Task: estimate the PBEsol (partly with r²SCAN force constants) + T-matrix and Boltzmann transport result for barium on the carbon site in 4H-SiC (polytype 4H, C h-site, defect charge +2, spin 2S = 2, no carrier-phonon scattering, orientational average) (remark: the same calculation in r2SCAN missed its lab check on dopants that give free carriers; the defect's scattering is probably a little low; leaves out scattering by the defect's spin or reorientation; from a small supercell, whose images affect the defect strongly; sensitive to a small gap between the defect's levels).
Answer: threshold defect concentration (10% decrease in lattice thermal conductivity κ_lat, 300 K) 1.4e+18 per cm³ and threshold defect concentration (50% decrease in lattice thermal conductivity κ_lat, 300 K) 2.7e+19 per cm³